1. zinc-blende GaP (#216), RTA solution of the Boltzmann transport equation at 300 K: r2SCAN + Boltzmann transport (3- and 4-phonon and isotope scattering) phonon mean free path Λ corresponding to a normalized cumulative thermal conductivity of 10% 66 nm, phonon mean free path Λ corresponding to a normalized cumulative thermal conductivity of 50% 770 nm, phonon mean free path Λ corresponding to a normalized cumulative thermal conductivity of 90% 4300 nm
2. rutile GeO2, RTA solution of the Boltzmann transport equation at 300 K: HSE06 (partly with r2SCAN force constants) + Boltzmann transport (3- and 4-phonon and isotope scattering) phonon mean free path Λ corresponding to a normalized cumulative thermal conductivity of 10% 9.5 nm, phonon mean free path Λ corresponding to a normalized cumulative thermal conductivity of 50% 69 nm, phonon mean free path Λ corresponding to a normalized cumulative thermal conductivity of 90% 1100 nm